DFT results

Task: estimate the r²SCAN+D4 result for ScSbSe3 in R3m.
Answer: volume 25.6 Å³/atom